First-principles data

When ScB5N6 (space group P-62m, #189) is calculated with r²SCAN+D3(BJ), the formation energy is -1.13 eV/atom. We ran PBEsol on ordered HgSe0.5Te0.5 (space group P-4m2, #115) and found that its formation energy is -0.16 eV/atom. When SnZrHf2O8 (space group Pmm2, #25) is calculated with MACE-MPA-0 (machine-learned potential), the formation energy is -3.12 eV/atom. When TiInCN (space group R3m, #160) is calculated with r²SCAN (remark: doubtful: it includes the strain energy of another functional's geometry), the formation energy is -0.27 eV/atom. We ran PBEsol on HfWN2 (space group P-6m2) and found that its formation energy is -1.06 eV/atom. When ZnMnSSe (space group Cm, #8) is calculated with PBEsol (remark: doubtful: it includes the strain energy of another functional's geometry), the formation energy is -0.56 eV/atom. When TiAu4S4 (space group I-42m, #121) is calculated with PBE, the formation energy is -0.25 eV/atom. When Ta2Se8I (space group I422) is calculated with PET-OMat-S (machine-learned potential), the formation energy is -0.55 eV/atom.